| formula | symmetry | theory | remark | highest zone-center phonon [cm-1] |
|---|---|---|---|---|
| Tl2CsRbBrCl3 | Pm | PBEsol | without LO-TO splitting | 140 |